Relaxed structures from a DFT study of these cases:
- an O vacancy with added H near the interface of orthorhombic HfO2(100) on amorphous SiO2
- an O vacancy near the interface of orthorhombic HfO2(100) on amorphous SiO2

They can include metastable forms and reference structures, such as a clean host or a free molecule. Learned potentials proposed many of the starting structures, and made any amorphous part.

A periodic cell (HHf50O173Si37, charge +2, net moment 1 μB), relaxed in r2SCAN:
261
Lattice="11.2608 0 0 0.0512 11.2991 0 0 0 25.829" pbc="T T T"
O 11.138 10.242 0.031
O 6.69 1.085 0.121
O 2.838 6.028 0.144
O 4.909 7.667 0.211
O 9.257 1.903 0.294
O 0.313 6.763 0.303
O 7.217 8.853 0.272
O 4.839 4.144 0.412
O 2.428 10.928 0.383
Hf 2.397 1.846 0.926
Hf 9.06 4.109 0.924
Hf 1.067 4.954 0.914
Hf 3.526 9.298 1.053
Hf 4.596 5.887 1.247
Hf 11.232 8.579 1.158
Hf 6.791 10.701 1.232
Hf 5.87 2.79 1.325
Hf 10.416 0.615 1.421
Hf 8.181 7.383 1.381
O 8.743 10.704 1.744
O 4.214 1.597 1.778
O 10.852 3.691 1.832
O 6.531 6.186 1.858
O 1.832 8.426 1.877
O 7.662 3.323 2.398
O 2.012 3.4 2.424
O 5.311 10.064 2.388
O 0.937 1.095 2.454
O 9.88 7.904 2.531
O 3.225 5.576 2.647
O 8.845 5.588 2.565
O 4.138 7.894 2.634
O 6.464 1.019 2.705
O 10.988 10.192 2.671
O 0.714 6.111 2.939
O 5.288 3.967 3.038
O 7.473 8.617 2.999
O 3.007 10.678 3.034
O 9.761 1.62 3.115
Hf 4.588 0.52 3.576
Hf 0.259 2.842 3.585
Hf 7.016 5.096 3.607
Hf 2.398 7.304 3.577
Hf 9.223 9.662 3.681
Hf 5.617 8.568 3.931
Hf 7.916 1.81 3.983
Hf 3.414 4.059 3.981
Hf 10.254 6.284 3.982
Hf 1.25 10.841 3.963
O 3.465 1.958 4.462
O 10.289 4.219 4.51
O 5.792 6.499 4.47
O 1.237 8.747 4.497
O 8.054 11.056 4.516
O 0.494 1.294 5.036
O 7.269 3.556 5.035
O 9.522 8.079 5.025
O 5.032 10.324 5.007
O 2.728 5.811 5.094
O 1.655 3.547 5.202
O 8.415 5.813 5.191
O 3.917 8.06 5.239
O 6.131 1.299 5.282
O 10.665 10.339 5.265
O 4.645 4.251 5.717
O 0.148 6.509 5.728
O 6.901 8.798 5.681
O 2.429 11.047 5.736
O 9.11 2.013 5.763
Hf 2.288 1.802 6.241
Hf 9.063 4.072 6.238
Hf 4.554 6.325 6.221
Hf 0.063 8.599 6.235
Hf 6.816 10.859 6.24
Hf 8.074 7.414 6.54
Hf 10.316 0.624 6.589
Hf 5.843 2.868 6.604
Hf 1.358 5.122 6.611
Hf 3.626 9.648 6.577
O 6.381 6.224 7.114
O 1.905 8.496 7.112
O 8.634 10.775 7.142
O 4.096 1.762 7.188
O 10.88 3.971 7.169
O 0.831 1.14 7.633
O 9.844 7.941 7.598
O 5.375 10.213 7.629
O 7.608 3.439 7.689
O 3.15 5.64 7.657
O 8.738 5.663 7.806
O 6.487 1.165 7.911
O 1.98 3.385 7.878
O 4.264 7.956 7.851
O 10.984 10.193 7.873
O 7.484 8.53 8.334
O 9.731 1.744 8.423
O 5.274 3.938 8.416
O 0.77 6.252 8.355
O 3.038 10.766 8.388
Hf 2.509 7.415 8.805
Hf 4.709 0.626 8.907
Hf 0.176 2.863 8.877
Hf 6.916 5.226 8.868
Hf 9.149 9.731 8.864
Hf 10.14 6.411 9.089
Hf 3.462 3.985 9.239
Hf 1.202 10.844 9.175
Hf 7.873 1.938 9.271
Hf 5.672 8.68 9.265
O 1.253 8.77 9.638
O 5.638 6.572 9.708
O 3.488 1.924 9.947
O 10.377 4.372 9.852
O 8.162 11.228 9.858
O 0.535 1.258 10.22
O 2.738 5.789 10.181
O 9.566 8.13 10.164
O 5.139 10.434 10.226
O 7.292 3.739 10.377
O 8.388 5.977 10.371
O 1.639 3.486 10.503
O 10.671 10.354 10.49
O 6.154 1.484 10.566
O 3.837 8.153 10.595
O 6.975 8.927 10.94
O 11.247 6.548 11.011
O 9.115 2.261 11.11
O 4.595 4.273 11.054
O 2.272 10.87 11.165
Hf 0.135 8.561 11.308
Hf 4.441 6.354 11.439
Hf 2.198 1.592 11.547
Hf 9.034 4.316 11.461
Hf 1.255 5.153 11.503
Hf 6.736 10.957 11.605
Hf 10.038 0.592 11.659
Hf 8.2 7.594 11.809
Hf 5.976 3.053 12.034
O 6.375 6.327 12.137
Hf 3.328 9.483 12.306
O 1.706 8.346 12.379
O 10.909 4.033 12.466
O 8.502 11.062 12.455
O 2.644 5.912 12.773
O 9.841 8.6 12.75
O 3.484 1.061 12.995
O 8.857 5.881 12.973
O 5.154 10.357 13.039
O 6.122 1.258 13.065
O 7.577 3.831 13.155
O 4.569 7.583 13.231
O 1.968 3.329 13.26
O 4.676 3.429 13.529
O 7.259 8.242 13.517
O 10.813 10.909 13.468
Si 6.101 7.157 13.575
Si 4.825 0.52 13.757
Si 0.44 3.774 13.848
Si 7.905 5.159 14.123
Si 10.165 9.466 14.084
H 0.244 11.261 14.06
O 2.709 9.832 14.213
Si 3.323 3.488 14.34
O 0.734 5.291 14.376
Si 2.24 6.009 14.39
O 6.556 5.963 14.613
O 11.081 2.594 14.687
O 0.218 8.841 14.756
O 3.2 4.926 15.078
O 2.292 7.376 15.176
Si 1.797 8.925 15.172
O 9.009 9.612 15.175
O 4.808 0.683 15.381
O 2.927 2.38 15.446
O 8.814 4.97 15.443
O 0.404 0.313 15.919
Si 11.07 1.808 16.115
Si 4.145 1.822 16.369
O 9.484 7.365 16.444
O 9.517 1.643 16.488
O 5.094 3.142 16.538
Si 9.413 5.778 16.744
Si 9.11 8.936 16.664
O 1.719 9.5 16.701
O 10.823 5.059 17.092
Si 0.517 10.49 17.148
O 0.621 2.704 17.176
O 7.524 3.085 17.321
O 10.356 9.719 17.366
O 7.7 9.11 17.454
Si 8.727 2.155 17.807
Si 6.059 3.563 17.772
O 3.683 1.382 17.86
Si 11.116 3.807 18.099
O 8.601 5.555 18.097
O 6.083 5.131 18.194
O 0.727 0.098 18.459
O 8.161 0.871 18.582
O 9.787 3.048 18.66
Si 7.021 8.88 18.935
O 5.597 2.682 19.043
Si 7.33 5.789 19.042
O 5.41 9.004 19.183
Si 4.261 1.822 19.341
O 0.764 4.255 19.321
O 7.312 7.358 19.343
O 1.267 6.852 19.641
O 0.606 9.354 19.907
O 7.724 9.946 19.924
Si 8.424 0.07 19.96
Si 0.322 10.927 19.951
O 4.688 0.499 20.134
O 10.032 11.155 20.182
O 3.311 2.664 20.366
Si 1.192 5.398 20.354
O 3.059 8.668 20.435
O 7.509 5.033 20.451
Si 1.517 8.197 20.514
Si 4.659 8.738 20.617
O 2.663 5.111 20.923
O 1.044 0.434 21.093
O 7.932 0.994 21.161
O 5.111 4.352 21.172
O 5.19 7.386 21.334
Si 3.599 3.908 21.407
O 0.184 5.477 21.624
Si 4.689 0.144 21.721
Si 6.596 4.611 21.717
O 5.05 9.871 21.712
O 0.95 7.947 22.017
O 7.207 3.265 22.334
O 3.275 0.425 22.389
Si 7.231 1.666 22.412
Si 1.703 0.662 22.534
O 5.755 1.032 22.546
Si 0.402 6.609 22.771
O 6.49 5.756 22.859
Si 5.456 7.003 22.886
O 3.409 3.673 23.007
O 1.41 2.144 23.119
O 4.067 6.692 23.64
O 10.306 6.733 23.633
O 1.213 10.892 23.639
O 8.107 1.361 23.75
O 6.167 8.213 23.724
O 1.58 6.243 23.803
Si 2.531 2.853 24.095
Si 2.785 6.966 24.619
O 3.323 1.746 24.948
O 2.615 8.493 25.133
Si 7.901 1.913 25.228
Si 10.116 6.427 25.224
Si 5.852 8.691 25.212
Si 1.127 11.077 25.222
O 1.872 3.582 25.454
O 10.617 4.774 25.481
O 7.406 3.415 25.584
O 5.179 10.117 25.596
O 0.576 1.247 25.752
O 8.576 5.884 25.792
O 9.621 7.979 25.812

A periodic cell (HHf50O173Si37, net moment 1 μB), relaxed in r2SCAN:
261
Lattice="11.2608 0 0 0.0512 11.2991 0 0 0 25.829" pbc="T T T"
O 11.151 10.238 0.027
O 6.704 1.089 0.118
O 2.864 6.025 0.153
O 4.926 7.658 0.221
O 9.27 1.914 0.294
O 0.336 6.775 0.311
O 7.231 8.858 0.268
O 4.858 4.156 0.401
O 2.438 10.927 0.384
Hf 2.397 1.851 0.944
Hf 9.07 4.123 0.942
Hf 1.088 4.969 0.947
Hf 3.54 9.306 1.081
Hf 11.243 8.588 1.176
Hf 6.801 10.707 1.244
Hf 5.876 2.802 1.332
Hf 4.611 5.881 1.278
Hf 10.422 0.622 1.431
Hf 8.191 7.392 1.395
O 8.752 10.714 1.737
O 4.221 1.609 1.775
O 10.861 3.699 1.837
O 6.55 6.195 1.86
O 1.845 8.43 1.877
O 7.665 3.33 2.402
O 2.013 3.404 2.425
O 5.315 10.064 2.388
O 0.944 1.102 2.45
O 9.886 7.913 2.542
O 3.203 5.577 2.642
O 8.853 5.597 2.57
O 4.144 7.892 2.645
O 6.464 1.029 2.7
O 10.994 10.201 2.667
O 0.712 6.12 2.937
O 5.285 4.007 3.016
O 7.477 8.631 2.993
O 3.015 10.684 3.019
O 9.764 1.629 3.111
Hf 4.597 0.527 3.591
Hf 0.26 2.854 3.605
Hf 7.027 5.109 3.63
Hf 2.406 7.31 3.602
Hf 9.233 9.67 3.702
Hf 7.917 1.82 4
Hf 3.415 4.073 4.001
Hf 10.258 6.294 4.007
Hf 5.628 8.569 3.953
Hf 1.26 10.847 3.973
O 3.473 1.972 4.448
O 10.294 4.23 4.515
O 5.796 6.505 4.467
O 1.242 8.76 4.493
O 8.048 11.064 4.502
O 0.499 1.3 5.024
O 7.265 3.568 5.037
O 9.519 8.089 5.037
O 5.034 10.328 5.004
O 2.728 5.818 5.09
O 1.659 3.554 5.2
O 8.424 5.818 5.203
O 3.922 8.062 5.248
O 10.669 10.35 5.242
O 6.129 1.31 5.273
O 4.646 4.257 5.711
O 0.162 6.526 5.716
O 6.904 8.799 5.68
O 2.446 11.059 5.72
O 9.114 2.029 5.751
Hf 2.295 1.813 6.254
Hf 9.063 4.087 6.277
Hf 4.546 6.333 6.259
Hf 0.063 8.615 6.255
Hf 6.806 10.87 6.256
Hf 10.318 0.637 6.59
Hf 5.842 2.877 6.63
Hf 1.353 5.137 6.639
Hf 8.066 7.414 6.581
Hf 3.627 9.652 6.604
O 6.384 6.21 7.113
O 1.904 8.534 7.116
O 8.633 10.786 7.11
O 4.099 1.759 7.183
O 10.885 3.975 7.176
O 0.835 1.149 7.608
O 3.136 5.651 7.639
O 9.842 7.955 7.615
O 5.382 10.211 7.632
O 7.612 3.437 7.692
O 8.749 5.674 7.835
O 10.988 10.196 7.811
O 6.485 1.172 7.893
O 1.988 3.387 7.877
O 4.249 7.955 7.864
O 0.756 6.3 8.321
O 7.46 8.514 8.334
O 9.736 1.741 8.404
O 5.262 3.937 8.415
O 3.046 10.776 8.374
Hf 4.723 0.623 8.928
Hf 0.202 2.862 8.9
Hf 6.92 5.223 8.905
Hf 2.481 7.423 8.854
Hf 9.144 9.735 8.852
Hf 1.202 10.814 9.15
Hf 10.152 6.471 9.169
Hf 7.891 1.905 9.291
Hf 3.456 3.971 9.289
Hf 5.658 8.649 9.313
O 1.192 8.768 9.649
O 5.635 6.557 9.716
O 8.061 11.174 9.803
O 10.439 4.4 9.899
O 3.512 1.901 9.975
O 2.751 5.777 10.141
O 0.554 1.227 10.174
O 9.482 8.194 10.199
O 5.1 10.424 10.24
O 7.288 3.706 10.37
O 8.39 5.951 10.382
O 10.596 10.403 10.352
O 1.642 3.407 10.508
O 6.151 1.461 10.558
O 3.83 8.147 10.605
O 11.175 6.69 11.033
O 6.919 8.886 10.99
O 9.147 2.21 11.073
O 4.592 4.246 11.066
O 2.199 10.841 11.132
Hf 1.068 5.136 11.391
Hf 0.079 8.71 11.415
Hf 9.041 4.257 11.478
Hf 4.348 6.325 11.48
Hf 2.158 1.568 11.561
Hf 6.736 10.917 11.608
Hf 10.117 0.529 11.7
Hf 8.171 7.528 11.843
Hf 5.969 3.012 12.026
O 6.315 6.249 12.147
O 1.725 8.349 12.344
Hf 3.296 9.518 12.311
O 8.499 11.099 12.43
H 0.408 1.438 12.537
O 10.836 3.988 12.523
O 2.569 5.883 12.717
O 9.801 8.301 12.848
O 3.465 0.896 12.961
O 6.106 1.203 13.047
O 8.795 5.795 12.975
O 10.975 10.436 13.007
O 5.196 10.281 13.065
O 7.556 3.735 13.18
O 1.984 3.23 13.287
O 4.529 7.501 13.274
O 4.658 3.294 13.517
Si 6.058 7.063 13.591
O 7.218 8.145 13.564
Si 4.828 0.449 13.747
Si 0.476 3.777 13.837
Si 10.263 9.362 14.009
Si 7.872 5.076 14.129
O 2.75 9.775 14.238
Si 3.314 3.444 14.328
Si 2.248 5.972 14.343
O 0.768 5.231 14.501
O 6.512 5.856 14.625
O 11.092 2.625 14.719
O 0.244 8.728 14.812
O 3.268 4.909 15.005
O 9.117 9.648 15.115
O 2.337 7.322 15.175
Si 1.824 8.864 15.176
O 4.814 0.651 15.375
O 2.935 2.365 15.477
O 8.799 4.936 15.45
O 0.406 0.29 15.932
Si 11.093 1.785 16.095
Si 4.164 1.795 16.357
O 9.467 7.359 16.408
O 9.534 1.63 16.499
O 5.121 3.111 16.528
Si 9.151 8.951 16.595
Si 9.418 5.773 16.714
O 1.748 9.464 16.706
O 10.822 5.059 17.098
Si 0.545 10.464 17.123
O 0.62 2.673 17.2
O 7.542 3.094 17.318
O 7.729 9.136 17.398
O 10.379 9.693 17.373
Si 8.745 2.16 17.799
Si 6.073 3.562 17.753
O 3.721 1.365 17.864
Si 11.121 3.8 18.086
O 8.609 5.563 18.079
O 6.084 5.135 18.165
O 0.793 0.033 18.464
O 8.144 0.899 18.592
O 9.789 3.055 18.669
Si 7.053 8.9 18.876
O 5.61 2.708 19.045
Si 7.332 5.801 19.001
O 5.442 9.043 19.169
Si 4.285 1.829 19.334
O 0.762 4.268 19.317
O 7.303 7.372 19.289
O 1.296 6.863 19.656
Si 8.444 0.076 19.945
O 7.778 9.935 19.886
Si 0.345 10.923 19.948
O 0.581 9.343 19.995
O 4.725 0.519 20.143
O 10.059 11.21 20.154
O 3.326 2.661 20.365
O 7.501 5.063 20.424
Si 1.198 5.402 20.351
O 3.086 8.7 20.417
Si 1.55 8.204 20.536
Si 4.691 8.765 20.601
O 2.664 5.101 20.928
O 1.06 0.441 21.094
O 7.934 0.949 21.18
O 5.112 4.361 21.176
O 5.206 7.41 21.326
Si 3.604 3.902 21.411
O 0.195 5.487 21.628
Si 4.708 0.162 21.727
Si 6.604 4.625 21.693
O 5.081 9.89 21.707
O 1.035 7.926 22.052
O 7.232 3.273 22.286
O 3.288 0.427 22.387
Si 7.246 1.675 22.408
Si 1.716 0.667 22.537
O 5.762 1.058 22.561
O 6.505 5.768 22.839
Si 0.441 6.599 22.791
Si 5.467 7.014 22.879
O 3.419 3.667 23.011
O 1.42 2.15 23.12
O 4.08 6.689 23.628
O 10.342 6.744 23.645
O 1.227 10.898 23.642
O 8.12 1.392 23.749
O 6.172 8.217 23.729
O 1.608 6.209 23.825
Si 2.536 2.857 24.109
Si 2.809 6.96 24.631
O 3.325 1.742 24.952
O 2.64 8.489 25.13
Si 7.911 1.926 25.237
Si 10.139 6.434 25.239
Si 5.86 8.689 25.224
Si 1.139 11.078 25.228
O 1.882 3.587 25.466
O 10.635 4.786 25.497
O 7.417 3.427 25.589
O 5.187 10.115 25.601
O 0.583 1.248 25.75
O 8.593 5.892 25.794
O 9.638 7.985 25.821

A periodic cell (HHf50O173Si37, charge +1), relaxed in r2SCAN:
261
Lattice="11.2608 0 0 0.0512 11.2991 0 0 0 25.829" pbc="T T T"
O 11.152 10.236 0.032
O 6.699 1.081 0.144
O 2.863 6.018 0.167
O 4.93 7.647 0.208
O 9.263 1.909 0.31
O 0.329 6.761 0.325
O 7.231 8.845 0.265
O 4.841 4.132 0.438
O 2.442 10.917 0.389
Hf 2.407 1.844 0.939
Hf 1.081 4.953 0.941
Hf 9.071 4.114 0.95
Hf 3.538 9.282 1.058
Hf 11.246 8.58 1.173
Hf 6.8 10.688 1.246
Hf 4.612 5.88 1.274
Hf 10.424 0.615 1.435
Hf 5.877 2.786 1.359
Hf 8.192 7.381 1.393
O 4.221 1.587 1.79
O 10.863 3.684 1.849
O 8.753 10.702 1.75
O 6.551 6.175 1.87
O 1.847 8.417 1.886
O 7.676 3.315 2.426
O 2.021 3.394 2.439
O 5.314 10.054 2.394
O 0.948 1.091 2.464
O 9.892 7.899 2.544
O 8.86 5.584 2.573
O 4.153 7.879 2.63
O 6.469 1.01 2.726
O 3.236 5.565 2.67
O 10.999 10.189 2.671
O 0.727 6.099 2.951
O 7.479 8.621 2.995
O 3.013 10.668 3.043
O 9.771 1.609 3.132
O 5.298 3.962 3.058
Hf 4.591 0.508 3.595
Hf 0.268 2.836 3.608
Hf 7.031 5.089 3.633
Hf 2.417 7.295 3.596
Hf 9.239 9.658 3.696
Hf 5.628 8.558 3.943
Hf 7.921 1.803 4.012
Hf 3.42 4.05 4.01
Hf 10.268 6.276 4
Hf 1.256 10.838 3.976
O 3.473 1.948 4.475
O 10.299 4.21 4.525
O 5.797 6.491 4.475
O 1.24 8.741 4.496
O 8.061 11.044 4.528
O 9.529 8.071 5.037
O 5.041 10.312 5.016
O 0.503 1.289 5.052
O 7.274 3.551 5.059
O 2.732 5.802 5.116
O 1.668 3.532 5.223
O 8.43 5.801 5.194
O 3.918 8.049 5.228
O 6.148 1.288 5.309
O 10.664 10.341 5.254
O 4.65 4.24 5.729
O 0.155 6.495 5.734
O 6.911 8.783 5.682
O 2.431 11.036 5.74
O 9.118 2.005 5.779
Hf 4.554 6.322 6.245
Hf 0.077 8.594 6.24
Hf 2.291 1.79 6.272
Hf 9.075 4.065 6.269
Hf 6.828 10.843 6.253
Hf 10.329 0.624 6.61
Hf 5.841 2.867 6.636
Hf 1.353 5.109 6.644
Hf 8.082 7.391 6.559
Hf 3.626 9.631 6.588
O 6.395 6.195 7.101
O 1.914 8.482 7.111
O 4.115 1.722 7.182
O 10.894 3.938 7.182
O 8.641 10.779 7.169
O 9.859 7.926 7.617
O 5.387 10.196 7.635
O 0.832 1.133 7.656
O 7.615 3.415 7.71
O 3.153 5.624 7.683
O 8.748 5.653 7.808
O 4.267 7.931 7.828
O 11.017 10.163 7.806
O 6.517 1.132 7.946
O 1.987 3.366 7.919
O 7.496 8.516 8.324
O 5.251 3.925 8.417
O 0.766 6.228 8.352
O 3.05 10.758 8.372
O 9.74 1.722 8.463
Hf 2.502 7.402 8.846
Hf 9.206 9.67 8.83
Hf 4.732 0.609 8.899
Hf 0.18 2.865 8.947
Hf 6.923 5.199 8.878
Hf 10.159 6.383 9.146
Hf 1.209 10.81 9.17
Hf 7.88 1.934 9.316
Hf 3.424 4.056 9.29
Hf 5.676 8.65 9.261
O 1.231 8.743 9.641
O 5.659 6.556 9.668
O 10.275 4.324 9.827
O 3.529 1.935 9.945
O 8.281 11.215 9.981
O 2.716 5.814 10.23
O 9.557 8.113 10.194
O 5.106 10.411 10.227
O 0.569 1.233 10.252
O 10.662 10.297 10.333
O 7.269 3.7 10.387
O 8.366 5.954 10.374
O 3.861 8.152 10.515
O 6.143 1.44 10.582
O 1.622 3.522 10.588
O 6.947 8.908 10.939
O 4.618 4.27 11.034
O 11.259 6.548 11.002
O 2.286 10.842 11.103
O 9.076 2.199 11.189
Hf 2.272 1.584 11.433
Hf 4.447 6.371 11.42
Hf 0.133 8.601 11.389
Hf 8.987 4.279 11.479
Hf 9.757 0.345 11.564
Hf 6.63 10.912 11.639
Hf 1.234 5.24 11.793
Hf 8.206 7.563 11.824
Hf 5.899 3.049 12.086
O 6.365 6.334 12.139
O 1.801 8.234 12.296
Hf 3.351 9.463 12.275
O 10.825 3.91 12.439
H 0.306 1.536 12.646
O 8.344 10.956 12.58
O 2.982 5.793 12.79
O 9.85 8.362 12.813
O 3.473 1.027 12.941
O 8.797 5.822 12.963
O 10.921 10.585 12.971
O 6.073 1.268 13.097
O 4.6 7.712 13.142
O 5.154 10.358 13.064
O 1.906 3.223 13.216
O 7.475 3.816 13.182
Si 0.301 2.851 13.372
O 7.272 8.248 13.529
O 4.546 3.433 13.565
Si 6.086 7.201 13.555
O 0.765 5.787 13.717
Si 4.781 0.518 13.772
Si 10.299 9.448 13.979
Si 7.826 5.156 14.121
O 2.746 9.86 14.145
Si 2.235 6.096 14.276
Si 3.17 3.489 14.366
O 6.481 5.988 14.6
O 0.313 8.808 14.724
O 10.967 2.555 14.782
O 2.848 4.864 15.135
O 2.487 7.421 15.127
Si 1.881 8.928 15.126
O 9.177 9.684 15.119
O 4.762 0.679 15.393
O 2.842 2.323 15.442
O 8.717 4.967 15.444
O 0.386 0.267 15.968
Si 11.01 1.723 16.178
Si 4.085 1.829 16.356
O 9.483 7.37 16.35
O 5.008 3.176 16.498
O 9.461 1.541 16.584
Si 9.19 8.956 16.587
Si 9.402 5.791 16.678
O 1.82 9.485 16.663
O 10.803 5.044 17.012
Si 0.598 10.428 17.141
O 0.543 2.643 17.239
O 7.459 3.107 17.237
O 7.769 9.147 17.393
O 10.447 9.635 17.38
Si 6.006 3.615 17.699
Si 8.639 2.192 17.814
O 3.665 1.396 17.861
Si 11.053 3.824 18.066
O 6.074 5.189 18.1
O 8.614 5.604 18.059
O 0.956 11.256 18.486
O 9.691 3.122 18.636
O 7.971 1.005 18.666
Si 7.058 8.918 18.864
O 5.543 2.783 19.002
Si 7.319 5.824 18.966
O 5.442 9.062 19.147
Si 4.253 1.866 19.321
O 0.687 4.312 19.292
O 7.297 7.389 19.283
O 1.255 6.896 19.66
O 9.994 0.002 19.945
Si 8.411 0.112 19.935
O 7.779 9.956 19.874
Si 0.328 10.934 19.944
O 4.742 0.566 20.119
O 0.498 9.353 20.105
Si 1.157 5.425 20.336
O 3.284 2.669 20.363
O 7.461 5.054 20.374
O 3.056 8.738 20.372
Si 1.529 8.223 20.556
Si 4.666 8.787 20.568
O 2.626 5.107 20.901
O 0.972 0.472 21.119
O 5.077 4.367 21.168
O 7.997 0.895 21.26
O 5.16 7.43 21.308
Si 3.567 3.915 21.401
O 0.173 5.494 21.628
Si 4.694 0.187 21.698
Si 6.58 4.623 21.656
O 5.053 9.913 21.675
O 1.092 7.901 22.089
O 7.218 3.27 22.241
O 3.261 0.455 22.335
Si 7.24 1.676 22.413
Si 1.69 0.679 22.533
O 5.752 1.065 22.546
O 6.493 5.778 22.795
Si 0.449 6.584 22.802
Si 5.448 7.018 22.851
O 3.388 3.68 23.003
O 1.397 2.152 23.139
O 4.073 6.679 23.623
O 1.24 10.896 23.646
O 10.349 6.742 23.654
O 6.158 8.218 23.71
O 8.097 1.42 23.77
O 1.599 6.166 23.849
Si 2.526 2.857 24.106
Si 2.805 6.937 24.629
O 3.323 1.742 24.947
O 2.63 8.468 25.134
Si 10.137 6.426 25.242
Si 5.863 8.68 25.209
Si 1.142 11.074 25.23
Si 7.899 1.927 25.26
O 1.882 3.579 25.475
O 10.63 4.772 25.504
O 7.403 3.425 25.625
O 5.189 10.103 25.602
O 0.587 1.242 25.764
O 8.592 5.883 25.798
O 9.637 7.978 25.826
